DFT (PBEsol) run on YTiSi [P4/nmm] finished: E_f = -0.72 eV/atom
DFT (r2SCAN) run on Sn5CdSe6 [C2/m] finished: mass per unit volume = 6.105 g/cm^3, mean NN distance = 2.900 angstrom, a = 7.331 angstrom, b-axis lattice constant = 12.63 angstrom, unit-cell parameter c = 7.356 angstrom, β (conventional cell) = 109.5 degrees
DFT (PBEsol) run on Ta2CuRuNi2Ga2 [C222] finished: elastic Debye temperature θ_D = 316.9 K
hybrid DFT (HSE06) run on LiBa2CuO4 [P4/mmm] finished: E_f = -1.82 eV/atom
r²SCAN+rVV10 run on NaLaLi2Cl6 [R3] finished: E_f = -2.37 eV/atom
r²SCAN+D3(BJ) run on ordered Ta3Te0.5S1.5 [Amm2] finished: density of states within about 0.4 eV of the Fermi energy = 0.531 states/eV per atom, Γ-point frequency of the computational cell's topmost phonon branch = 310.9 cm-1
DFT (PBEsol) run on Rb2PoBr6 [I4/m] finished: orientationally averaged effective hole mass (harmonic average) = 1.425 m₀, Voigt–Reuss–Hill shear modulus = 4.00 GPa, Hill-averaged Young's modulus = 10.70 GPa, C11 = 18.54 GPa, C12 = 5.28 GPa
hybrid DFT (HSE06) run on Cd2Be3S3Se2 [R3m] finished: mass per unit volume = 4.312 g/cm^3, mean NN distance = 2.241 angstrom, a = 3.742 angstrom, unit-cell parameter c = 48.20 angstrom, average distance from the Be site to its 4 nearest neighbors = 2.225 angstrom
r²SCAN+D3(BJ)+SOC run on Bi3AlSe6 [R3m] finished: calculated band-gap energy = 0.17 eV
DFT (r2SCAN) run on CaPbTi2O6 [Pmm2] (remark: doubtful) finished: orientationally averaged effective hole mass (harmonic average) = 1.385 m₀
r²SCAN+D3(BJ) run on HfTi2S6 [P-31m] finished: volume = 20.2 A^3/atom
DFT (r2SCAN) run on Ti3MoCuNi [I4/mmm], under biaxial strain of +2% in the (110) plane, other dimensions fixed finished: calculated band-gap energy = 0.00 eV